Crystal, Symmetry, Case, Theory, Remark, Result
stannite Cu₂ZnGeS₄, -, "Ni_Zn, substituted fraction x = 1/4", r2SCAN, -, unit-cell edge length a 5.276 Å; lattice parameter c 10.54 Å; average nearest-neighbor distance at the 4-coordinate dopant site 2.247 Å; change in cell volume per atom -0.986 %
Cl2 F1 Rb1, #123, "(110) facet, t_film = 14.0 Å", r2SCAN+rVV10, -, calculated VBM–CBM gap 2.7 eV
tin mercury sulfide Sn₂HgS₃, #139, -, r2SCAN, -, formation enthalpy -0.3 eV per atom
Al1 Cl10 H4 In1, #1, -, HSE06+D3(BJ), doubtful: it includes the strain energy of another functional's geometry, mixing energy relative to H₂AlCl₅ and H₂InCl₅ in the P1 structure 0.164 meV/atom
As1 P2 Ta3, #187, "Bi_P, substituted fraction x = 1/8", revTPSS, -, mean density of states in a window of roughly ±0.4 eV centred on E_F 0.215 states/eV per atom
Al1 As5 Ga6 P2, #8, "Si_Ga (site 6 of 6), substituted fraction x = 1/12", HSE06, doubtful, substitution energy 1.9 eV
VRuNiGa intermetallic, #119, -, MACE-MPA-0 (machine-learned potential), without LO-TO splitting, highest optical phonon frequency at Γ 218 1/cm
cobalt hafnium silicide Co₂Hf₃Si₄, #12, "(110) facet, t_film = 3.6 Å", PBEsol, -, mean density of states in a window of roughly ±0.2 eV centred on E_F 0.888 states/eV per atom
Zr₂Pd₄ZnAl intermetallic, #164, "(101̄0) facet, t_film = 11.1 Å", vdW-DF3-opt2, doubtful: it includes the strain energy of another functional's geometry, specific surface energy 2.2 J m-2
yttrium silver sulfide YAgS₂, -, "(001) film, thickness ≈ 12 Å, indices referred to the ordered cell, Te substituted for the outermost S", HISS, -, "calculated direct gap E_g,dir 2.800 eV"
As1 Ga1 In1 P1, #25, "(010) facet, t_film = 10.2 Å", optPBE-vdW, -, conduction band minimum below the vacuum level 4.3 eV
Fe₃Ir intermetallic, #166, "V_Ir (q = 0), supercell size: 32 atoms", r2SCAN, -, mean density of states in a window of roughly ±0.4 eV centred on E_F 0.535 states/eV per atom; spin polarisation near the Fermi level -32.70 %; total spin moment m_s of the cell 74.83 μ_B; maximum spin magnetic moment on a single atom 3.081 μ_B
MnFe₃Ni₂ intermetallic, #12, "(001) facet, t_film = 10.4 Å", PBEsol, doubtful, vacuum work function 4.6 eV
copper germanide Cu₅Ge, #155, -, LDA, -, mean density of states in a window of roughly ±0.4 eV centred on E_F 0.263 states/eV per atom
Fe2 Ge1 Mn1 N1, #140, -, vdW-DF2, not the ground state; doubtful: it includes the strain energy of another functional's geometry, formation enthalpy 0.1 eV per atom
Sc5Se4S, I4/m, -, PBEsol, -, c33 227.1 GPa; c44 30.81 GPa; Hill-averaged Poisson ratio 0.281; aggregate compressional wave velocity V_P 5.551 km s⁻¹; polycrystalline transverse sound velocity 3.061 km s⁻¹; Debye temperature from elastic constants 379.6 K